Al₄Ni₂CoFeIr₄Zr₄ (space group I4̄2m) was studied in WC, where its DOS within ~0.4 eV of EF equals 0.516 states/eV per atom, its DOS spin polarization near EF equals 20.33 % and its max. atomic spin moment ms equals 0.995 μB.
Within HISS, the neutral hydrogen interstitial (Hᵢ) in NiCoAs (space group P6̄2m) (27-site supercell) is found to have a DOS within ~0.4 eV of EF of 0.262 states/eV per atom.
ZrHf₃C₂S₂ (space group P3m1) was studied in v2-sregTM, where its DOS within ~0.4 eV of EF equals 0.207 states/eV per atom.
Within r²SCAN, neutral indium on the titanium site (In_{Ti}) (13-fold site) in In₃Ti₉O₂ (space group P3̄m1) (28-site supercell) is found to have a DOS within ~0.4 eV of EF of 0.899 states/eV per atom.
Within r²SCAN, aluminum-site gallium (Ga_{Al}) in AlNiLa (space group P2₁/c) (substitution level 1/8) is found to have a DOS within ~0.4 eV of EF of 0.526 states/eV per atom.
Within r²SCAN+D3(BJ)-ATM+SOC, V substituting for Mo (next to 6 Mo and 2 Nb) in NbW3Mo8 (space group Cmmm) (12.5% V) is found to have a DOS within ~0.4 eV of EF of 0.497 states/eV per atom.
A neutral Mg-on-Si antisite (4-fold site) in Ba2MgAu4Si3 (space group P-4m2) (40-atom cell) was studied in HSE, where its DOS within ~0.4 eV of EF equals 0.360 states/eV per atom.
Neutral palladium on the gold site (Pd_{Au}) in SnAuPd₂ (space group P4/mmm) (32-site supercell) was studied in r²SCAN, where its DOS within ~0.4 eV of EF equals 0.477 states/eV per atom.